Calculations on the reaction Ru(tmm)(CO)3 → Ru(tmm)(CO)2* + CO (Ru(tmm)(CO)3 = tricarbonyl(trimethylenemethane)ruthenium) at a full inhibitor layer of butanethiol (bound by BuSH → C4H9S* + H*; 0.8 per nm²) on bare amorphous HfO2 (1.19 nm² cell, gas at 10 Pa) with transition-state theory on ωB97M-V//r2SCAN+rVV10 (remark: not checked against measurements; from a constrained structure, not a true saddle; one patch of a glass that a learned potential made; with estimated vibrations) yield a decadic logarithm of the rate coefficient in s⁻¹ for reaction out of the adsorbed state at 250 °C of -8.6.